{"compound": "YMn4Si2", "space_group": "#136", "method": "DFT-r2SCAN", "largest sphere-integrated spin magnetisation [μB]": 3.43, "mean spin splitting ⟨ΔE_s⟩ of the filled bands (topmost 1 eV) [eV]": 0.063, "average spin splitting within 1 eV above the conduction band minimum [eV]": 0.073, "maximum spin polarisation of the current [%]": 46, "ΔE (lowest non-altermagnetic order minus lowest altermagnetic order) [meV per magnetic atom]": 22}
{"compound": "Ca2Rh2In", "space_group": "C2/c", "method": "DFT-r2SCAN", "avg. Bader vol. (Ca) [Å^3]": 14.5, "avg. Bader vol. (Rh) [Å^3]": 28.3, "avg. Bader vol. (In) [Å^3]": 25.6}
{"compound": "AgAu10Ga2", "space_group": "#69", "method": "DFT-r2SCAN", "imaginary part of the interband dielectric function at 0.5 eV": 91, "imaginary part of the interband dielectric function at 0.75 eV": 69, "imaginary part of the interband dielectric function at 1 eV": 39, "imaginary part of the interband dielectric function at 1.25 eV": 23, "imaginary part of the interband dielectric function at 1.5 eV": 20, "imaginary part of the interband dielectric function at 2 eV": 12}
{"compound": "SbP4O12", "space_group": "#15", "method": "DFT-r2SCAN", "mean atomic volume [Å3/atom]": 13.4}
{"compound": "La3CoAl", "space_group": "#12", "method": "DFT-r2SCAN", "5d-projected local density of states at the Fermi level per eV per lanthanum atom": 0.70, "4f-projected local density of states at the Fermi level per eV per lanthanum atom": 0.083, "3d-projected local density of states at the Fermi level per eV per cobalt atom": 0.40, "3p-projected local density of states at the Fermi level per eV per aluminum atom": 0.42}
{"compound": "Ca3Ag2Ga7", "space_group": "#166", "method": "DFT-r2SCAN", "avg. Bader vol. (Ca) [Å^3]": 14.5, "avg. Bader vol. (Ag) [Å^3]": 21.3, "avg. Bader vol. (Ga) [Å^3]": 21.4}
{"compound": "Ba8CoTi3Si8O32", "space_group": "#75", "method": "r2SCAN+U", "heat of formation [eV/atom]": -3.19}
{"compound": "TlCuPS3", "space_group": "#14", "method": "r2SCAN shifted to the HSE06 gap", "long-wavelength refractive index": 2.53, "ε_inf": 6.38, "refractive index at 589 nm": 2.70, "Δn(λ → ∞)": 0.122, "birefringence (λ = 589 nm)": 0.144, "Abbe number V_d": 11}